{"formula": "TaSc4N5", "sg": "I4/m", "xc": "r²SCAN", "density [g/cm³]": 6.48, "energy above competing phases [meV/atom]": 25, "cohesive energy [eV/atom]": 6.83, "states at Fermi level [per eV per atom]": 0.21}
{"formula": "β-tantalum oxynitride", "xc": "r²SCAN", "density [g/cm³]": 10.95, "energy above competing phases [meV/atom]": -55, "cohesive energy [eV/atom]": 7.34}
{"formula": "LiCa4Ag3", "sg": "Pmm2", "xc": "r2SCAN+rVV10", "density [g/cm³]": 3.75, "energy above competing phases [meV/atom]": 21, "cohesive energy [eV/atom]": 2.70, "states at Fermi level [per eV per atom]": 0.60}
{"formula": "Ag5Au5Zn2", "sg": "C2/m", "xc": "r²SCAN", "density [g/cm³]": 13.58, "energy above competing phases [meV/atom]": 22, "cohesive energy [eV/atom]": 2.95, "states at Fermi level [per eV per atom]": 0.26}
{"formula": "TaNd3O4Cl6", "sg": "P63/m", "xc": "r2SCAN+rVV10", "density [g/cm³]": 5.40, "energy above competing phases [meV/atom]": 13}
{"formula": "VMgNaO4", "sg": "Pnma", "xc": "r2SCAN+U", "density [g/cm³]": 3.27, "energy above competing phases [meV/atom]": 1}
{"formula": "SnMnLi2O4", "sg": "I-4m2", "xc": "r²SCAN", "density [g/cm³]": 5.05, "energy above competing phases [meV/atom]": 58, "cohesive energy [eV/atom]": 4.60}
{"formula": "Al3IrTi2", "sg": "P63/mmc", "xc": "r²SCAN", "density [g/cm³]": 6.59, "energy above competing phases [meV/atom]": 56, "cohesive energy [eV/atom]": 5.26, "states at Fermi level [per eV per atom]": 0.51}
{"formula": "HgAg2GeTe2Se2", "sg": "C2", "xc": "r2SCAN+rVV10", "density [g/cm³]": 6.59, "energy above competing phases [meV/atom]": 30, "cohesive energy [eV/atom]": 2.83}
{"formula": "chromium vanadate-III", "xc": "r2SCAN+U", "density [g/cm³]": 4.01, "energy above competing phases [meV/atom]": -6}
{"formula": "Bi15YO24", "sg": "Pm", "xc": "r²SCAN", "density [g/cm³]": 8.78, "energy above competing phases [meV/atom]": 34, "cohesive energy [eV/atom]": 4.08}
{"formula": "RuBaO4", "sg": "P21/c", "xc": "r²SCAN", "density [g/cm³]": 4.85, "energy above competing phases [meV/atom]": 2, "cohesive energy [eV/atom]": 5.09}
{"formula": "IrMoTi2", "sg": "Fm-3m", "xc": "LDA", "density [g/cm³]": 11.08, "energy above competing phases [meV/atom]": -39, "states at Fermi level [per eV per atom]": 0.93}
{"formula": "C4H2O3", "sg": "P212121", "xc": "r2SCAN+rVV10", "density [g/cm³]": 1.67, "energy above competing phases [meV/atom]": 284, "cohesive energy [eV/atom]": 5.43}
{"formula": "Au5Cu7", "sg": "P4/mmm", "xc": "r²SCAN", "density [g/cm³]": 14.06, "energy above competing phases [meV/atom]": 13, "cohesive energy [eV/atom]": 3.74, "states at Fermi level [per eV per atom]": 0.28}
{"formula": "PbPd6Li", "sg": "P63/mmc", "xc": "r²SCAN", "density [g/cm³]": 11.21, "energy above competing phases [meV/atom]": 58, "cohesive energy [eV/atom]": 3.87, "states at Fermi level [per eV per atom]": 0.87}